compound & symmetry & case & method & electronic density of states near the Fermi level (within about 0.4 eV) [states/eV per atom] \\
\hline
Nb₅B₂As & Fmmm & neutral v_As center, 32-atom simulation cell & DFT (PBEsol) & 0.492 \\